Calculated properties

HSE06-D3//r2SCAN+rVV10 run on AlN(10-10) with one NH2 on each top Al and one H on each top N, with adsorbed CO, coverage 1.08 per nm², intact (remark: not checked against measurements) finished: electronic adsorption energy ΔE_ads, exothermic negative = -0.19 eV
HSE06 ΔSCF on r2SCAN+rVV10 geometries run on clean (101)-oriented anatase-type TiO2 surface, C atom (bonded to 3 F and C) of intact adsorbed CF3COOH, coverage 0.86 per nm² (remark: its lab check passed, but had no case like this) finished: C 1s binding energy (referenced to the vacuum level of the adsorbate-free surface, calibrated to one measured line) = 298.37 eV
r2SCAN run on amorphous ternary oxide containing indium and gallium in a mole ratio of 1 to 5, 14 O atoms (those within 4 Å of the defect) at an O vacancy holding one H (charge -1; as H on metal; the missing O was bonded to 1 In and 2 Ga; nearest metals Ga at 1.6 Å, Ga at 2.0 Å, In at 2.2 Å, Ga at 3.3 Å and Ga at 3.3 Å) (remark: not checked against measurements; a learned potential made the glass; metals trap two of the electrons, and in HSE06 such forms are almost never as stable as charge +1; without the cell's charged background, about 0.2 eV higher per unit of positive charge) finished: average initial-state O 1s BE shift vs. the same atoms in the defect-free cell = -0.13 eV
optB86b-vdW run on a bilayer of HfSSe (S-Hf-Se from the bottom) on SnS2 in AbC AcB stacking, sites lettered from the bottom, anions in capitals, strained to a common lattice (remark: not checked against measurements; sensitive to the choice of valence shells) finished: interlayer distance between facing atomic planes = 3.037 angstrom
HSE06 run on 4H-silicon carbide, S-on-C substitution complexed with a vanadium-on-Si substitution, 4H polytype, charge 0, spin 3/2, on the quasi-cubic site of C and the quasi-cubic site of Si, about Cs symmetry, nucleus: Si with 4 C at 1.83 to 1.93 Å, 2.68 Å from the atom with the most spin (remark: the isotropic part lacks core polarization) finished: ²⁹Si a_iso = -7.85 MHz, ²⁹Si anisotropic hyperfine parameter b (with A∥ = a + 2b) = -0.62 MHz
HSE06 ΔSCF on r2SCAN geometries run on amorphous 1:4:1 indium-gallium-zinc oxide, Zn atom (neighbours O at 1.88, 1.93, 2.04 and 2.09 Å; nearest metal Ga at 2.93 Å; 2.67 Å from the defect) at an O vacancy (charge +2; the missing O was bonded to 2 Ga and 1 Zn; nearest metals Ga at 2.0 Å, Ga at 2.3 Å, Ga at 2.6 Å, Zn at 2.7 Å and In at 3.4 Å) (remark: not checked against measurements; a learned potential made the glass; includes a lasting rearrangement of the glass; without the cell's charged background, about 0.2 eV higher per unit of positive charge) finished: Zn 2p core-level binding energy shift relative to the Zn average in the defect-free film = 0.22 eV
r2SCAN ΔSCF run on α-gallium(III) nitride, As-on-N substitution complexed with a Ca-on-Ga substitution, charge +3, atom: N with 1 As at 1.89 Å, 2 Ga at 1.94 to 1.96 Å and 1 Ca at 2.24 Å, 1.7 Å from the defect (remark: such values missed their lab check) finished: E_B(N 1s) − E_B(N 1s, perfect crystal) = 1.09 eV, initial-state contribution to the N 1s core-level shift relative to the perfect crystal = 1.31 eV, screening contribution to the N 1s binding-energy shift with respect to the pristine crystal = -0.22 eV
PBEsol run on Cr at the coincidence interface of Ru(0001) with Ti-terminated TiN(111), one solute atom per 1.01 nm², matched at 16:13 surface cells, rotated by 13.9°, TiN strained by 0.3% and 0.3% (remark: the same calculation in r2SCAN missed its lab check; an idealized interface, with no sites tried inside the TiN; the conductor would break within itself first) finished: Rice-Wang change in cleavage work per impurity atom (negative when embrittling), impurity left on the Ru side of the cleaved interface = -0.36 eV
PBEsol on HSE06 geometries run on monoclinic ZrO2 [P21/c], N on O's site next to Sc on Zr's site, charge -1, spin 1/2, on the O site with 4 Zr at a mean 2.21 Å, about C1 symmetry, nucleus: Sc with 6 O at 2.03 to 2.26 Å and 1 N at 2.56 Å, part of the defect, 2.56 Å from the atom with the most spin (remark: transition-metal guests' couplings missed their lab check; this charge is never the stable one) finished: isotropic ⁴⁵Sc hyperfine coupling constant A_iso = -4.06 MHz, b(⁴⁵Sc) (where A_∥ = a + 2b) = 4.75 MHz
r2SCAN+rVV10 run on bare bixbyite Y2O3(111) slab, etch step *Y + *OH + HF(g) → *Y-F + H2O(g) (HF turning OH into H2O; once the site has reacted with 1 HF), 1.94 nm² cell (remark: not checked against measurements; a higher saddle may lie on the way; the barrier may be largely the molecule's release from another site) finished: intrinsic activation barrier (referenced to the adsorbed reactants) = 1.02 eV, transition state energy E_TS referenced to the free reactants = -0.18 eV, energy barrier for the back reaction from the adsorbed product complex = 1.30 eV
RPBE on r2SCAN geometries run on Ti2N (dititanium nitride) [P42/mnm], Re-on-Ti substitution, rich limits set by the pure elements or spontaneous vacancies, ignoring other compounds (remark: not checked against measurements) finished: Re impurity formation energy in the Ti-rich limit, referenced to bulk Re = 1.75 eV, Re impurity formation energy in the N-rich limit, referenced to bulk Re = -0.03 eV
r2SCAN+rVV10 run on Zn on the Ga site at the 180° domain boundary on the (21-30) plane in wurtzite GaN, an IDB* with a kink every 2½ cells, whose step moves those kinks, charge -1, one defect per 87 Å² of wall (remark: not checked against measurements) finished: ΔE‡ for motion of the undefected domain wall, same area of wall = 1.138 eV